Computed values

PBE0-D3(BJ) gives gaseous Si(OMe)3(OSiMe3) a shortest Si-O distance (centre to ligand) of 1.612 Å, a longest Si-O distance (centre to ligand) of 1.628 Å, an intrinsic atomic orbital charge on the central Si of 1.82 e and a Bader charge on the central Si of 3.28 e.
ωB97X-D3(BJ) predicts that gaseous Si(OH)(OtBu) (name: (tert-butoxo)(hydroxo)silicon) has a shortest Si-O distance (center to ligand) of 1.626 Å, a longest Si-O distance (center to ligand) of 1.671 Å and a O-Si-O angle of 103 degrees.
ωB97X-D3(BJ) gives gaseous SiOF(OH)⁺ (doublet, cation of: fluoro(hydroxo)oxosilicon) a shortest Si-O distance (center to ligand) of 1.545 Å, a longest Si-O distance (center to ligand) of 1.619 Å, a Si-F distance of 1.534 Å, a smallest F-Si-O angle of 116 degrees, a largest F-Si-O angle of 126 degrees and a O-Si-O angle of 118 degrees.